Simulation summary

Q: What does r2SCAN+D3(BJ) give for orthorhombic HfO3 (Cmcm, #63) (remark: doubtful)?
A: The hole mass (harmonic mean over directions) is 3.363 m_e.

Task: estimate the HSE06+D3(BJ) result for monoclinic C4H4N8 (P2_1/c, #14) (remark: doubtful).
Answer: hole mass (harmonic mean over directions) 3.043 m_e